Calculated properties

At the r2SCAN level, a film with its surfaces parallel to the (110) planes of SrLaAgIn (about 8 Å thick, with Al for the outermost In) shows a workfunction of 3.08 eV.

At the WC level, substitutional palladium on the magnesium site in antifluorite dimagnesium carbide (6.25% Pd) shows a total spin magnetic moment of the cell of 0.002 μ_B and a maximum site-projected spin moment of 0.000 μ_B.

At the HSE06 level, substitutional chromium on the germanium site (6-fold site) in post-titanite CaGe2O5 (1 in 8) shows a theoretical widest gap in the density of states around EF of 2.578 eV, a theoretical E_LUMO − E_HOMO of 2.578 eV, a total spin magnetic moment of the cell of 2 μ_B and a maximum site-projected spin moment of 1.791 μ_B.

According to HSE06, a (100) slab of tetragonal Ag2Al in P4/nmm (10.0 Å film) (remark: doubtful: it includes the strain energy of another functional's geometry) has a surface energy σ of 0.91 J m-2.

At the LDA level, a neutral sulfur-on-phosphorus antisite in monoclinic Sc4Sb2PS in P2/m (32-atom cell) shows an electronic density of states near the Fermi level (within about 0.4 eV) of 0.402 states/eV per atom.

According to MS0, tetragonal BeTl2SiTe4 in I-42m has a hole effective mass (harmonic mean over directions) of 0.500 m₀.

According to PBEsol, substitutional cadmium on the gold site (next to 4 Al, 1 Au and 5 Mn) in tetragonal Mn2Au3Al in P4mm (1 in 12) has a substitution energy E_sub of 1.09 eV.

At the HSE06 level, a neutral aluminum vacancy (site 2 of 3) in monoclinic Ga2Al3BAs6 in Pm (24-atom cell, from the pure elements) (remark: doubtful: it includes the strain energy of another functional's geometry) shows a defect formation enthalpy ΔHf of 4.20 eV.

According to PBEsol, Hf3ZrN3 in R3m has a ΔHf of -1.63 eV atom⁻¹.

According to r2SCAN, a (110) slab of cubic TiPdCuIn in F-43m (6.7 Å film) has an average nearest-neighbor distance of 2.667 Å, a z_max − z_min of the slab's atomic positions of 4.864 Å and a closest atom–atom distance of 2.637 Å.

According to HSE06+D3, monoclinic In3Ga3SeTe5 in Cm has an average spacing between neighboring layers of 7.693 Å.

At the HSE06 level, monoclinic Cd4ZnSe3S2 in C2 shows an average distance d_avg from S to the 4 nearest atoms of 2.512 Å and an average distance d_avg from Se to the 4 nearest atoms of 2.623 Å.